DFT results

| compound | case | theory | remark | intensity-weighted mean harmonic frequency [1/cm] |
|---|---|---|---|---|
| Q³ α-cristobalite SiO₂(101) surface (4.9 SiOH nm⁻²) | band of the skeletal bend at CH bonded to two C and Hf (mixed with the bend of CH bonded to two C and Hf; skeletal bend at HfH bonded to five C, N and O; the higher in wavenumber of 2 such; 2 modes per cell) at the reacting site after the step O-Hf(C5H5)(NMe2)2* → O-HfH(C5H5)(NMe2)* + MeN=CH2 (earlier: HfCp(NMe2)3 binds at O-H and loses NMe2 as HNMe2), simulation cell of 1.6 nm² | DFT (PBEsol) | such values missed their lab check in r2SCAN+rVV10; the product may have lower forms | 827 |
| clean Si(111)-2×2 with adatoms | band of the umbrella of SiH3 bonded to Si (2 modes per cell) at the reacting site after the step Si2H6(g) → SiH3* + SiH3* (at an adatom and the nearest rest atom (bare Si and bare Si)), simulation cell of 1.5 nm² | DFT (PBEsol) | the product may have lower forms | 807 |